ZnSe (space group Fm-3m), at 2 GPa by rSCAN → average DOS within approximately ±0.2 eV of the Fermi level 0.269 states/eV per atom, mean magnitude of the group velocity on the Fermi surface 4.287 10⁵ m/s